Computed values

| formula | symmetry | case | functional | remark | result |
|---|---|---|---|---|---|
| ordered Sn0.5Si0.5O2 | #7 | neutral vacant oxygen site (VO) (site 2 of 4), 24-atom cell | r²SCAN | doubtful | greatest distance moved by any host atom 0.814 Å |
| Hf2CSn MAX phase | #194 | neutral nitrogen interstitial (N_i), 32-atom cell, from the pure elements | SevenNet-0 (machine-learned potential) | - | ΔEf -0.21 eV |
| InAlPSb | P3m1 | Pb substituting for In, 1 in 9 | PET-MAD-S 1.6 (machine-learned potential) | - | substitution energy 1.08 eV |
| Sr2HfSnO6(100) | #87 | 5.8 Å film | GGA-PBEsol | - | conduction band minimum below the vacuum level 2.20 eV |